First-principles data

[HSE06 hybrid DFT] 4H-SiC (P6_3mc), H at an interstitial site neighboring N at an interstitial site (H_i–N_i), 4H polytype, charge +1, spin 1/2, about Cs symmetry, nucleus: Si with 4 C at 1.84 to 1.88 Å, 2.65 Å from the atom with the most spin, mean of 2 alike: Voronoi spin population of the atom = 0.052 electrons, l = 0 projected spin population in the atom's PAW sphere = 0.006 electrons, site-projected net spin of p character (PAW sphere) = 0.035 electrons, d contribution to the site's PAW-sphere spin magnetisation = 0.009 electrons
[r2SCAN on HSE06 geometries] diamond cubic Si (Fd-3m), C-vacancy complex (C_Si–Vac_Si), charge -1, spin 1/2, about Cs symmetry, nucleus: Si with 4 Si at 2.34 to 2.38 Å, 5.91 Å from the atom with the most spin, mean of 2 alike: Voronoi spin population of the atom = 0.026 electrons